r2SCAN+rVV10 with HSE06 band edges gives a Zr3Te(110) (I-4) contact on B6O(01-12) (R-3m) (remark: this method failed a lab check: a barrier's change between two metals on one substrate) an electron barrier height of 0.687 eV and a hole barrier height of 2.12 eV.
r2SCAN+rVV10 with HSE06 band edges predicts that Fm-3m Co2FeAl(110) on Fm-3m CaF2(110), fit 2 (remark: this method failed a lab check: a barrier's change between two metals on one substrate) has an electron barrier height of 3.33 eV and a hole barrier height of 6.16 eV.
r2SCAN+rVV10 with HSE06 band edges predicts that ML antimonene contacted by Co(10-10) (remark: the sheet didn't stay whole; this method failed a lab check: a barrier's change between two contacts, against spectra) has an electron barrier height of 1.00 eV and a hole barrier height of 0.465 eV.
r2SCAN+rVV10 with HSE06 band edges predicts that a Co2MnSi(110) (Fm-3m) contact on CaSnO3(100) (Pnma) (remark: this method failed a lab check: a barrier's change between two metals on one substrate) has an electron barrier height of 0.205 eV and a hole barrier height of 4.00 eV.
r2SCAN+rVV10 with HSE06 band edges gives a Ti(0001) (P63/mmc) contact on CuAlSe2(103) (I-42d) (remark: this method failed a lab check: a barrier's change between two metals on one substrate) an electron barrier height of 0.738 eV and a hole barrier height of 1.57 eV.
r2SCAN+rVV10 with HSE06 band edges gives R-3m PdCoO2(0001) on Fm-3m K2Te(110), fit 3 (remark: this method failed a lab check: a barrier's change between two metals on one substrate) an electron barrier height of 1.99 eV and a hole barrier height of 0.796 eV.
r2SCAN+rVV10 with HSE06 band edges gives Ta(110) on LaAlO3(11−20) an electron barrier height of 1.15 eV.
r2SCAN+rVV10 with HSE06 band edges gives a Pt3Te4(0001) (R-3m) contact on MgBr2(0001) (P-3m1) (remark: this method failed a lab check: a barrier's change between two metals on one substrate) an electron barrier height of 2.19 eV and a hole barrier height of 3.27 eV.
r2SCAN+rVV10 with HSE06 band edges gives an Al(100) (Fm-3m) contact on CaZrO3(010) (Pnma) (remark: this method failed a lab check: a barrier's change between two metals on one substrate) an electron barrier height of 1.33 eV and a hole barrier height of 4.31 eV.
r2SCAN+rVV10 with HSE06 band edges predicts that an In(110) (I4/mmm) contact on Sr2Nb2O7(010) (Cmc21) (remark: this method failed a lab check: a barrier's change between two metals on one substrate) has an electron barrier height of 0.104 eV and a hole barrier height of 3.95 eV.
In experiments on Ag on SnO2, the Schottky barrier for electrons is 0.65 eV (298 K, photoresponse). r2SCAN+rVV10 with HSE06 band edges gives an Ag(100) (Fm-3m) contact on SnO2(110) (P42/mnm) (remark: this method failed a lab check: a barrier's change between two metals on one substrate) an electron barrier height of -0.230 eV and a hole barrier height of 3.08 eV.
r2SCAN+rVV10 with HSE06 band edges predicts that P6422 TaSi2(10-11) on R-3c GaF3(01-12), fit 2 (remark: this method failed a lab check: a barrier's change between two metals on one substrate) has an electron barrier height of 0.637 eV and a hole barrier height of 7.13 eV.
r2SCAN+rVV10 with HSE06 band edges gives a BaNbO3(100) (Pm-3m) contact on HfO2(111) (P21/c) (remark: this method failed a lab check: a barrier's change between two metals on one substrate) an electron barrier height of 1.03 eV and a hole barrier height of 4.64 eV.
r2SCAN+rVV10 with HSE06 band edges gives ML GaSe contacted by In(001) (remark: this method failed a lab check: a barrier's change between two contacts, against spectra) an electron barrier height of 0.695 eV and a hole barrier height of 2.29 eV.
r2SCAN+rVV10 with HSE06 band edges predicts that C2/m NbSb2(20-1) on P63mc AlN(11-20) (remark: this method failed a lab check: a barrier's change between two metals on one substrate) has an electron barrier height of 2.95 eV and a hole barrier height of 2.69 eV.
r2SCAN+rVV10 with HSE06 band edges gives Fd-3m ZrMo2(110) on Fm-3m CdF2(110) (remark: this method failed a lab check: a barrier's change between two metals on one substrate) an electron barrier height of 0.0607 eV and a hole barrier height of 5.16 eV.
r2SCAN+rVV10 with HSE06 band edges predicts that a Ho(0001) (P63/mmc) contact on SrSe(100) (Fm-3m) (remark: this method failed a lab check: a barrier's change between two metals on one substrate; 4f levels left out) has an electron barrier height of 0.136 eV and a hole barrier height of 2.80 eV.
r2SCAN+rVV10 with HSE06 band edges predicts that a Ti3Al(10-10) (P63/mmc) contact on FeF2(101) (P42/mnm) (remark: this method failed a lab check: a barrier's change between two metals on one substrate) has an electron barrier height of 2.09 eV and a hole barrier height of 1.62 eV.
r2SCAN+rVV10 with HSE06 band edges gives P63/mmc Mg(10-10) on Pmc21 AlGaN2(110) [wurtzite (10-10)], fit 2 (remark: this method failed a lab check: a barrier's change between two metals on one substrate) an electron barrier height of 1.96 eV and a hole barrier height of 2.43 eV.
r2SCAN with HSE06 band edges predicts that a PdSi contact to SiGe(100) has an electron barrier height of 0.778 eV and a hole barrier height of 0.256 eV.
r2SCAN+rVV10 with HSE06 band edges predicts that a TiSe2(0001) (P-3m1) contact on AlN(0001)A (P63mc) (remark: this method failed a lab check: a barrier's change between two metals on one substrate) has an electron barrier height of 1.40 eV and a hole barrier height of 4.24 eV.
r2SCAN+rVV10 with HSE06 band edges gives an Au(111) (Fm-3m) contact on ThO2(111) (Fm-3m) (remark: this method failed a lab check: a barrier's change between two metals on one substrate) an electron barrier height of 3.17 eV and a hole barrier height of 2.86 eV.
r2SCAN+rVV10 with HSE06 band edges gives a Ta4N5(001) (I4/m) contact on Sc2O3(100) (Ia-3) (remark: this method failed a lab check: a barrier's change between two metals on one substrate) an electron barrier height of 1.06 eV and a hole barrier height of 4.62 eV.
r2SCAN+rVV10 with HSE06 band edges gives ML SnSe contacted by Ta2Se (remark: this method failed a lab check: a barrier's change between two contacts, against spectra) an electron barrier height of 0.622 eV and a hole barrier height of 0.923 eV.
r2SCAN with HSE06 band edges gives Ti3SiC2 on InAs(001) (remark: this method failed a lab check: a barrier's change between two contacts on one III–V crystal; this method failed a lab check: a barrier's change between two nitrides or other such compounds on Si or Ge) an electron barrier height of -0.520 eV and a hole barrier height of 0.770 eV.
r2SCAN+rVV10 with HSE06 band edges predicts that V(110) on AlF3(11−20) has an electron barrier height of 3.30 eV.
r2SCAN+rVV10 with HSE06 band edges predicts that Pd(001) on LiF(001) has an electron barrier height of 6.83 eV.
r2SCAN with HSE06 band edges predicts that a WSi2 contact to Ge(100) (remark: this method failed a lab check: a barrier's change between two nitrides or other such compounds on Si or Ge) has an electron barrier height of 0.671 eV and a hole barrier height of -0.0188 eV.
r2SCAN+rVV10 with HSE06 band edges gives ML InSe contacted by TaS2 (remark: this method failed a lab check: a barrier's change between two contacts, against spectra) an electron barrier height of 1.77 eV and a hole barrier height of 0.637 eV.
r2SCAN+rVV10 with HSE06 band edges predicts that Mo(110) on CaWO4(112) (scheelite structure) has an electron barrier height of 1.29 eV.
r2SCAN with HSE06 band edges predicts that an Al contact to In2AsP(110) (remark: this method failed a lab check: a barrier's change between two contacts on one III–V crystal; this method failed a lab check: a barrier's change between two nitrides or other such compounds on Si or Ge) has an electron barrier height of -0.108 eV and a hole barrier height of 0.859 eV.
r2SCAN+rVV10 with HSE06 band edges gives ML PtS2 contacted by Ti3C2Cl2 (remark: this method failed a lab check: a barrier's change between two contacts, against spectra) an electron barrier height of 0.441 eV and a hole barrier height of 2.21 eV.